DFT results

Task: estimate the r2SCAN meta-GGA result for monoclinic Li2NbO3 [C2/m] (remark: without LO-TO splitting).
Answer: highest-frequency Γ mode without LO–TO splitting 685 cm-1

Task: estimate the r2SCAN meta-GGA result for tetragonal Nb2Ir2InSb [I-42d].
Answer: hole Fröhlich coupling constant 0.220, h⁺ polaron binding energy 6.4 meV, polaron-renormalised hole mass 0.37 m_e and ⟨ħω_LO⟩ 29 meV